- rhombohedral Cu1 La2 Rh3 in R-3m, No. 166: r2SCAN meta-GGA mean Bader charge (La) 1.31 e, mean Bader charge (Rh) -0.81 e, mean Bader charge (Cu) -0.19 e
- monoclinic Mg6 Zn5 in C2/m, No. 12: r2SCAN meta-GGA mean Bader charge (Mg) 1.48 e, mean Bader charge (Zn) -1.78 e
- orthorhombic Cu1 Ga2 Ir2 Zn1 Zr3 in Amm2, No. 38: r2SCAN meta-GGA mean Bader charge (Zr) 1.68 e, mean Bader charge (Ir) -1.91 e, mean Bader charge (Cu) -0.76 e, mean Bader charge (Zn) -0.16 e, mean Bader charge (Ga) -0.15 e
- tetragonal Ba2 Bi3 O2 Sr4 in I4/mmm, No. 139: r2SCAN+rVV10 mean Bader charge (Ba) 1.31 e, mean Bader charge (Sr) 1.41 e, mean Bader charge (Bi) -1.74 e, mean Bader charge (O) -1.52 e
- trigonal Cd5 Cl6 Mg1 P2 in P-3m1, No. 164: r2SCAN+rVV10 mean Bader charge (Mg) 1.75 e, mean Bader charge (Cd) 0.85 e, mean Bader charge (P) -0.73 e, mean Bader charge (Cl) -0.75 e
- Sr3Ni2In3 in C2/m: r2SCAN meta-GGA mean Bader charge (Sr) 1.30 e, mean Bader charge (Ni) -0.74 e, mean Bader charge (In) -0.81 e
- hexagonal Al1 As2 Sc6 in P-62m, No. 189: r2SCAN meta-GGA mean Bader charge (Sc) 1.22 e, mean Bader charge (Al) -2.85 e, mean Bader charge (As) -2.22 e
- triclinic Ag2 F8 In1 Pb1 in P-1, No. 2: r2SCAN meta-GGA mean Bader charge (Ag) 1.07 e, mean Bader charge (Pb) 1.64 e, mean Bader charge (In) 2.19 e, mean Bader charge (F) -0.75 e
- rhombohedral Al2 B2 O7 V1 in R32, No. 155: r2SCAN+U mean Bader charge (Al) 2.58 e, mean Bader charge (V) 1.59 e, mean Bader charge (B) 2.43 e, mean Bader charge (O) -1.66 e
- orthorhombic Cu2 Si1 Te3 in Fdd2, No. 43: r2SCAN+rVV10 mean Bader charge (Cu) 0.20 e, mean Bader charge (Si) 0.72 e, mean Bader charge (Te) -0.37 e
- monoclinic As1 Ba1 O5 Sc1 in C2/c, No. 15: r2SCAN meta-GGA mean Bader charge (Ba) 1.64 e, mean Bader charge (Sc) 2.13 e, mean Bader charge (As) 2.81 e, mean Bader charge (O) -1.32 e
- hexagonal ordered Mg<sub>7</sub>Sn<sub>0.5</sub>Si<sub>0.5</sub> in P-6m2, No. 187: r2SCAN meta-GGA mean Bader charge (Mg) 1.01 e, mean Bader charge (Sn) -3.11 e, mean Bader charge (Si) -3.00 e
- BaCaSn4 in F-43m: r2SCAN meta-GGA mean Bader charge (Ba) 1.12 e, mean Bader charge (Ca) 1.36 e, mean Bader charge (Sn) -0.62 e
- MgCuAu4Zn2 in R-3m: r2SCAN meta-GGA mean Bader charge (Mg) 1.64 e, mean Bader charge (Cu) 0.35 e, mean Bader charge (Au) -0.78 e, mean Bader charge (Zn) 0.57 e
- tetragonal Br1 Cl5 Cs2 Th1 in I4mm, No. 107: r2SCAN+rVV10 mean Bader charge (Cs) 0.88 e, mean Bader charge (Th) 2.55 e, mean Bader charge (Br) -0.69 e, mean Bader charge (Cl) -0.73 e
- triclinic B6 Cu9 O22 Ti2 in P-1, No. 2: r2SCAN+U mean Bader charge (Cu) 1.24 e, mean Bader charge (Ti) 2.39 e, mean Bader charge (B) 2.42 e, mean Bader charge (O) -1.38 e
- Sr6NiPt in P-31c: r2SCAN meta-GGA mean Bader charge (Sr) 0.91 e, mean Bader charge (Ni) -2.76 e, mean Bader charge (Pt) -2.68 e
- hexagonal As1 Cr1 Ru1 in P-62m, No. 189: r2SCAN meta-GGA mean Bader charge (Cr) 0.98 e, mean Bader charge (Ru) -0.36 e, mean Bader charge (As) -0.62 e
- rhombohedral ordered PbTe<sub>0.5</sub>S<sub>0.5</sub> in R-3m, No. 166: r2SCAN+rVV10 mean Bader charge (Pb) 0.91 e, mean Bader charge (Te) -0.78 e, mean Bader charge (S) -1.04 e
- CaNi2O4 in C2/c: r2SCAN+U mean Bader charge (Ca) 1.58 e, mean Bader charge (Ni) 1.43 e, mean Bader charge (O) -1.11 e
- monoclinic Br1 F4 Fr5 in C2/m, No. 12: r2SCAN+rVV10 mean Bader charge (Fr) 0.89 e, mean Bader charge (Br) -0.82 e, mean Bader charge (F) -0.90 e
- Ba2Mg9Al3 in C2/c: r2SCAN meta-GGA mean Bader charge (Ba) 0.96 e, mean Bader charge (Mg) 0.95 e, mean Bader charge (Al) -3.24 e
- monoclinic Cu3 Pt1 Zn6 in P2<sub>1</sub>/m, No. 11: r2SCAN meta-GGA mean Bader charge (Pt) -0.89 e, mean Bader charge (Cu) -0.14 e, mean Bader charge (Zn) 0.22 e
- monoclinic Ag1 F5 V1 in C2/c, No. 15: r2SCAN+U mean Bader charge (Ag) 0.88 e, mean Bader charge (V) 2.43 e, mean Bader charge (F) -0.66 e